Computed values

Within r2SCAN, LiCuS$_{4}$ (P2/m) is found to have a density of 3.25 g/cm³, a cohesive energy of 3.31 eV/atom and a states at Fermi level of 0.425 per eV per atom. ScPS$_{4}$ (P4/nbm) was studied in r2SCAN+D4, where its density equals 2.70 g/cm³ and its energy above competing phases equals 169 meV/atom. Li(NH$_{3}$)Cl (Cmc2$_{1}$) was studied in vdW-DF-cx, where its density equals 1.38 g/cm³ and its energy above competing phases equals -18 meV/atom. Within r2SCAN+rVV10, HfCuGeAs (P4/nmm) is found to have a density of 10.00 g/cm³, an energy above competing phases of 3 meV/atom, a cohesive energy of 5.07 eV/atom and a states at Fermi level of 0.12 per eV per atom.